{"compound": "ordered Ta₀.₅Nb₂.₅C₂", "space_group": "C2/m, #12", "system": "dilute Cl impurity", "method": "r2SCAN", "heat of solution of Cl on C's site [eV]": 1.75, "heat of solution of Cl on C's site at saturation [eV]": 3.88, "change of volume by one atom of Cl on C's site [Å³]": 10.4}
{"compound": "Zr₄GaC₂", "space_group": "Cmcm, #63", "system": "dilute Cl impurity", "method": "r2SCAN", "heat of solution of Cl on C's site [eV]": -1.98, "heat of solution of Cl on C's site at saturation [eV]": 1.17, "change of volume by one atom of Cl on C's site [Å³]": 9.6}
{"compound": "Zr₅NbC₅", "space_group": "C2/m, #12", "system": "dilute Cl impurity", "method": "r2SCAN", "heat of solution of Cl on C's site [eV]": -1.37, "heat of solution of Cl on C's site at saturation [eV]": 1.64, "change of volume by one atom of Cl on C's site [Å³]": 12.1}
{"compound": "ZrTa5C6", "space_group": "C2/m", "system": "dilute Cl solute", "method": "r2SCAN", "heat of solution of Cl on C's site [eV]": 2.11, "heat of solution of Cl on C's site at saturation [eV]": 4.42, "change of volume by one atom of Cl on C's site [Å³]": 12.1}
{"compound": "TaV2C", "space_group": "Cmcm", "system": "dilute Cl solute", "method": "r2SCAN", "heat of solution of Cl on C's site [eV]": 0.67, "heat of solution of Cl on C's site at saturation [eV]": 3.21, "change of volume by one atom of Cl on C's site [Å³]": 7.1}